HfZrO4 in #7, N_O, O position, neighbour shell 2 Hf + 2 Zr averaging 2.19 Å, spin moment 0 μB at q = +5, 1 μB at q = +4, metastable at q = +5 by HISS + one-dimensional multiphonon theory with HSE06 coupling (remark: it has rearranged away from the named sites; one charge is never the lowest (negative U); an unsure charge correction; a lower structure may be missing; the host also self-traps holes; the repulsion is overstated; such values missed their lab check badly, and real capture can be far faster) → direct multiphonon hole capture cross-section at 300 K, charge state +4 3.1e-22 cm²
α-cristobalite SiO2(101) with 2.4 OSiMe3 and 2.4 OH per nm², surface O atom (bonded to H and Si, and to Si of the adsorbate; 3.3 Å below the adsorbate-free surface's top heavy atom) beside intact adsorbed SiH2, coverage 0.61 per nm² by r2SCAN on r2SCAN+rVV10 geometries (remark: one of several forms of this termination; at best metastable, as a reacted form is lower) → Bader charge on O in the ground state -1.50 e, final-state partial charge on O from Bader analysis, including the charge of the core hole -0.99 e
insertion reaction SiHCl3 + SiHCl → SiH2ClSiCl3 in the gas phase by transition-state theory with Eckart tunneling on ωB97M-V//ωB97X-D3(BJ) (remark: this method missed its lab check on rates; may be far slower at low pressure) → log10 of the per-collision reaction probability at 100 °C in the high-pressure limit -7.6, log10 of the per-collision reaction probability at 200 °C in the high-pressure limit -7.1, log10 of the per-collision reaction probability at 300 °C in the high-pressure limit -6.7, log10 of the per-collision reaction probability at 400 °C in the high-pressure limit -6.5
bare Cu(111) surface, C atom (in C5H4; bonded to 2 C, and to 2 Cu of the surface) of the adsorbed product of the step C5H5* → C5H4* + H* (earlier: Cp is adsorbed alone), coverage = 1.14/nm2 by r2SCAN+rVV10 (remark: the product may have lower forms) → carbon–carbon bond length 1.45 Å, min. C-Cu bond length (to surface) 2.00 Å, longest adsorbate–surface C–Cu bond 2.18 Å, height h above the top non-H atom of the adsorbate-free slab 1.7 Å
SiF3N(CH3)2(ads) → SiF2N(CH3)2(ads) + F(ads) on HfSi(210) (Si termination, b < c < a setting) by rev-vdW-DF2 (remark: the barrier may be too low, as DFT didn't follow the whole path; DFT didn't follow the whole path) → transition-state Si–F bond length for the bond being broken 2.37 Å, abs(ν_imag) at the TS, rigid slab 56 cm⁻¹, net QTAIM charge on the adsorbate in the transition state -1.00 e, zero-point energy correction to the forward activation energy -0.03 eV
OH⁻ cleavage of Si-C in Si(OH)3-CF3(aq), a cluster model of a low-κ film as made or after plasma, microsolvated by 3 extra waters, 1 mol/L etchant, associative route by r2SCAN-D4/SMD//B3LYP-D4 (remark: this method missed its lab check) → ΔG of the reactant complex vs. separated reactants (25 °C) -38.4 kJ/mol, ΔG‡(TS1) vs. separated reactants (Si–O formation + H transfer, 25 °C) 9.5 kJ/mol, free energy ΔG of the reaction intermediate referenced to infinitely separated reactants (adduct, 25 °C) -36.8 kJ/mol, relative free energy of TS2 at 25 °C (Si-C cleavage and H transfer, separated reactants taken as zero) 7.0 kJ/mol, G(product complex) − G(separated reactants) at 25 °C -129.3 kJ/mol
3C-SiC, Fe_Si, 3C polytype, charge +1, spin 1/2, about D2d symmetry, nucleus: C with 4 Si at 1.88 to 1.89 Å, 3.62 Å from the atom with the most spin, mean of 4 alike by DD-PBE0 on HSE06 geometries (remark: the ground state is unsure; may be spin-contaminated) → carbon-13 contact hyperfine coupling 1.66 MHz, ¹³C anisotropic hyperfine parameter b (A∥ = a + 2b) 0.77 MHz, Voronoi atomic spin population ρ 0.002 electrons
NH3-promoted Si–N hydrolysis of the silicon nitride model cluster SiH(OH)2-NHSiH3 in water, microsolvated by 3 extra waters, 1 mol/L etchant, associative route by ωB97M-V/SMD//B3LYP-D4 (remark: this method missed its lab check; the change with temperature is unreliable; ωB97M-V's Si-N barriers are far below those from measured etch rates) → overall free-energy barrier ΔG‡ (80 °C, largest climb from the reactants or any earlier minimum) 69.8 kJ/mol, log₁₀(k_TST/s⁻¹) per bond (80 °C, [etchant] = 1 M) 2.5
one additional In atom in an amorphous SiOₓ network with x = 1.75, charge state +3, EF at midgap, averaged over the lowest-energy site of each cell by r2SCAN+rVV10 on r2SCAN geometries (remark: not checked against measurements; the glass is a bond-switching model) → solution energy with respect to elemental bulk In 5.75 eV, incorporation energy relative to an isolated In atom 3.10 eV
H/Ge(100)-(2×1) at 1 ML coverage (one H on each dimerized Ge), band of the C-C stretch of CH3 bonded to C (mixed with the rock of CH3 bonded to C; one mode per cell) at the reacting site after the step Ge-H* + Hf(NEtMe)4 → Ge-NEtMe* + HfH(NEtMe)3, A_cell = 1.3 nm² by r2SCAN+rVV10 (remark: the product may have lower forms) → harm. freq. 1073 cm⁻¹
HfAu3 in #59, a < b setting by DFT-HSE06 (remark: not checked against measurements) → a-axis ρ₀λ figure of merit in the constant-mean-free-path approximation 16.8 ×10⁻¹⁶ Ω m², ρ₀λ product along b (constant mean free path approximation) 9.67 ×10⁻¹⁶ Ω m², ρ₀λ product along c (constant mean free path approximation) 23.5 ×10⁻¹⁶ Ω m², (ρ₀λ)_avg, average over transport directions, constant mean free path 14.6 ×10⁻¹⁶ Ω m²
elementary step AlFI* + * → AlI* + F* on Ni2Al3(10-11) with Al termination by r2SCAN+rVV10//rev-vdW-DF2 (remark: the same calculation in rev-vdW-DF2 missed its lab check) → energy barrier for the surface reaction from the adsorbed initial state 0.24 eV
reaction Ir(EtCp)(cod)* + O* → Ir(cyclo[C(CHCH3)CHCHCHCH])(cod)* + OH* on Ir(111), cod: 1,5-cyclooctadiene by harmonic transition-state theory on r2SCAN+rVV10//rev-vdW-DF2 (remark: the same calculation in rev-vdW-DF2 missed its lab check on barriers; an adsorbate's ring lies on the surface, and has nearly left its metal) → log10 of the backward rate constant in site⁻¹ s⁻¹ at 300 °C and unit coverages -22.7
TaN in #189, Si_Ta, most favorable crystallographically distinct site, rich conditions limited only by the pure elements or spontaneous vacancies, no other intermetallics or compounds included by PBEsol on r2SCAN geometries (remark: not checked against measurements; may not be converged with the cell's size) → dissolution energy of Si from bulk Si (Ta-rich) 2.54 eV, dissolution energy of Si from bulk Si (N-rich) -0.14 eV
amorphous In-Ga oxide (In:Ga = 3:1), In atom (neighbours O at 2.00, 2.04, 2.10 and 2.14 Å; nearest metal Ga at 3.25 Å; 2.12 Å from the defect) at an O vacancy (charge +2; the missing O was bonded to 3 In and 1 Ga; nearest metals In at 2.1 Å, In at 2.2 Å, In at 2.6 Å, Ga at 2.6 Å and In at 3.6 Å) by LAK on r2SCAN geometries (remark: such values missed their lab check, which had only other elements; a learned potential made the glass) → ¹¹⁵In NMR quadrupolar coupling parameter C_Q -306 MHz, asymmetry parameter of the nuclear quadrupole interaction 0.49
the reaction CH3C(C)O* → CH3CC* + O* on Si-terminated MnP-type RhSi(011) (axes b < a < c) precovered with 15.2 Si per nm², 1.58 nm² cell by optB88-vdW//rev-vdW-DF2 (remark: the same calculation in rev-vdW-DF2 missed its lab check on clean surfaces' barriers; the surface itself rearranges; the barrier may be too high, as the path starts above the reactants' lowest state) → energy barrier for the surface reaction from the adsorbed initial state 1.12 eV
rutile SnO2 in P42/mnm, Ag on Sn's site, charge 0, spin 1/2, about C2h symmetry, nucleus: Sn with 6 O at 2.02 to 2.07 Å, 3.74 Å from the atom with the most spin, mean of 2 alike by DD-PBE0 on HSE06 geometries (remark: the isotropic part lacks core polarization) → isotropic component of the tin-119 hyperfine tensor 82.6 MHz, anisotropic ¹¹⁹Sn hyperfine coupling constant b (A∥ = a + 2b) -4.27 MHz
added Ru atom in a-MgAl2O4, charge state +4, EF at midgap, averaged over the lowest-energy site of each cell by PBEsol on r2SCAN geometries (remark: not checked against measurements; a learned potential made the glass) → solution energy with respect to elemental bulk Ru 6.56 eV, incorporation energy relative to an isolated Ru atom -1.21 eV
SiMe3(NMe2) adsorbed on bare diamond(100), with symmetric dimers (2×1), adsorbed as the whole molecule, 0.99 per square nanometre by rev-vdW-DF2//r2SCAN+rVV10 (remark: the same calculation in r2SCAN+rVV10 missed its lab check; at best metastable, as a reacted form is lower in r2SCAN+rVV10) → adsorption energy (negative if bound) -0.57 eV
CuAl in #12, nearest-neighbor V_Cu–F_i pair, V_Cu on Wyckoff 4i with nearest neighbor Al at 2.49 Å, β = 125° by LAK + defect scattering theory (remark: not checked against measurements) → direction-averaged residual resistivity per atomic percent in the dilute limit 12.9 μΩ cm per at.%
Rh(PF3)/Rh(100) adsorption system by optB88-vdW//rev-vdW-DF2 (remark: the same calculation in rev-vdW-DF2 missed its lab check; a ligand is bound by another atom than usual) → formation energy referenced to solid Rh and gas-phase HF, PH3 and H2 -2.47 eV
reaction MoO2(acac)2* → MoO2(acac)* + acac* on Mo(110) precovered with 1.1 acac per nm², 1.75 nm² cell, acac: acetylacetonate by r2SCAN+rVV10//rev-vdW-DF2 (remark: the same calculation in rev-vdW-DF2 missed its lab check on clean surfaces' barriers; the program warned about an electronic state; the barrier may be far too high, as the path may not begin at the reactant's lowest pose; the search may have missed a lower arrangement of the layer) → energy barrier for the surface reaction from the adsorbed initial state 0.58 eV
the reaction SiFI2* → SiI2* + F* on Mo/Si-terminated tetragonal MoSi2(110) by harmonic transition-state theory on RPBE//rev-vdW-DF2 → base-10 logarithm of the forward reaction rate constant in s⁻¹ at 200 °C -1.3, base-10 logarithm of the forward reaction rate constant in s⁻¹ at 300 °C 1.2, base-10 logarithm of the forward reaction rate constant in s⁻¹ at 400 °C 2.9, log10 of the backward rate constant in site⁻¹ s⁻¹ at 300 °C and unit coverages 7.6
interstitial H in amorphous In-Al-Zn oxide (In:Al:Zn = 3:1:2), Fermi level at the conduction band minimum, against ½H2 by DD-PBE0 (remark: a learned potential made the glass; not checked against measurements) → sample-to-sample standard deviation of the lowest-energy-site formation energy, charge state +1 0.13 eV, σ(E_f) across samples (lowest-energy site, q = -1, only the hydride for q = -1) 0.10 eV